Computed values

Crystal	Symmetry	Case	Theory	a-axis lattice constant [Å]	Unit-cell parameter b [Å]	c-axis length [Å]	Density [g/cm³]	Mean NN distance [Å]	Minimum distance from Li to its nearest neighbors [Å]
Li5PS4Cl2	Amm2	-1.5% uniaxial strain along [010]	DFT (r2SCAN)	7.187	10.21	5.980	2.005	2.218	2.300
Co2Li3NiO6	C2/m	+0.8% isotropic strain within the (001) plane	DFT (PBEsol)	12.58	2.831	5.611	5.003	1.936	2.016